Simulation summary

We ran r2SCAN+rVV10 on a free-standing (100) slab of antipolar orthorhombic (Pbca) Hf0.5Zr0.5O2 with 6 cation layers (Miller indices referred to a 10.0 × 5.2 × 5.1 Å cell, alternating Hf and Zr planes, 1 HCl adsorbed per 27 Å² cell on each surface) (remark: not checked against measurements) and found that its mean bond length in cation layer 1 (counted from the surface, mean of both faces) is 2.159 Å, its mean bond length in cation layer 2 (counted from the surface, mean of both faces) is 2.141 Å and its mean bond length in cation layer 3 (counted from the surface, mean of both faces) is 2.142 Å.